First-principles data

| Formula | Symmetry | System | Functional | Remark | Result |
|---|---|---|---|---|---|
| chlorinated (-111) facet of m-HfO2 carrying 9.2 Cl per square nanometre | - | ligand transfer Cl* + HBr → Br* + HCl, which hands Br to a top Hf atom (originally bonded to 4 O and 3 Cl), periodic surface cell, 1.31 nm² in area | HSE06-D3(BJ)//r2SCAN+rVV10 | r2SCAN+rVV10 missed its lab check on barriers; a lower path may exist; includes the strain of a crowded layer | energy barrier from the adsorbed state 1.49 eV; ΔE_TS (relative to the separated reactants) 1.20 eV; highest overall barrier between any state and a later state, with the desorption step counted 1.49 eV |
| ordered Mg0.5Zn0.5O | Pmc21, No. 26 | niobium-on-magnesium substitution (Nb_Mg), ordered alloy, elemental reference states for all atomic chemical potentials | rev-vdW-DF2 with HSE06 band edges | an unsure finite-size correction; not checked against measurements | defect formation energy at mid-gap 0.02 eV; preferred defect charge q with the electron chemical potential at mid-gap 3 e |
| hydrogen interstitial (H_i) in a-In-Mg-Zn-O with In:Mg:Zn = 3:1:2 | - | site-averaged | HSE06 hybrid DFT | a learned potential made the glass; not checked against measurements; in r2SCAN it would probably ionise first at some sites | lowest barrier for a single H hop between metal atoms, charge state -1 0.74 eV |
| amorphous Si2N2O with NH2, OH and NH surface densities of 1.7, 3.4 and 3.4 nm⁻², respectively | - | etch step (*NH)2(*O)SiF + HF(g) → (*NH)2SiF2 + *OH (HF breaking the Si-O back bond), Si site with initial bond lengths Si–F 1.59 Å, Si–O 1.64 Å, Si–N 1.69 and 1.71 Å, 1.64 Å bond cleaved, 1.18 nm² cell | transition-state theory on HSE06-D3(BJ)//r2SCAN+rVV10 | r2SCAN+rVV10 missed its lab check on barriers; a higher saddle may lie on the way; its edge-sharing tetrahedra may be unusually reactive; one patch of a glass that a learned potential made; one site of one small amorphous model; the surface is metastable, as it has a lower form | log10 k (k in s⁻¹, reaction from the adsorbed state, 25 °C) -20.1; log10 k (k in s⁻¹, reaction from the adsorbed state, 250 °C) -5.9; log10 k (k in s⁻¹, reaction from the adsorbed state, 600 °C) 1.7 |
| gaseous Ni(OH)(dmamp) | - | name: (1-dimethylamino-2-methyl-2-propoxo)(hydroxo)nickel | B2GP-PLYP-D3(BJ)//ωB97X-D3(BJ) | not checked against measurements; an electronic state is unsure | ionization energy without geometry relaxation 8.88 eV |
| Ga on Si's site near the interface of SiO2 on the polar faces of GaN | - | 2.0 Å into the amorphous SiO2 from interface 1, the Ga face, (0001), of GaN against SiO2, at a site bonded to 4 O | r2SCAN meta-GGA | one site in one model; shallow levels aren't counted | lowest-energy charge state with the Fermi level at the GaN valence band edge 0.00 e; stable charge state at the CBM of GaN -1 e |
| amorphous InZnO_x (In/Zn = 2/1) | - | Zn atom (with a share of the trapped electrons; neighbours O at 1.96, 1.99 and 2.08 Å; nearest metal In at 2.82 Å; 4.08 Å from the defect) at interstitial H (charge -1; as a hydroxyl; nearest metals Zn at 2.5 Å, In at 2.5 Å, Zn at 2.5 Å, In at 2.9 Å and Zn at 3.1 Å) | LAK on r2SCAN geometries | such values missed their lab check; a learned potential made the glass; it may ionize in a larger cell; metals trap two of the electrons, and in HSE06 such forms are almost never as stable as charge +1 | ⁶⁷Zn quadrupole coupling constant (C_Q) -20.4 MHz; asymmetry η_Q of the quadrupole coupling tensor 0.33 |
| wurtzite gallium nitride | - | iron-on-gallium substitution paired with a germanium-on-gallium substitution (Fe_Ga–Ge_Ga), charge +1, spin 5/2, about Cs symmetry, nucleus: Ga with 4 N at 1.94 to 1.95 Å, 3.19 Å from the atom with the most spin, mean of 2 alike | DD-PBE0 on HSE06 geometries | the isotropic part lacks core polarization | isotropic hyperfine parameter a(⁶⁹Ga) 7.00 MHz; dipolar hyperfine coupling T(⁶⁹Ga) (A∥ = A_iso + 2T) 1.08 MHz |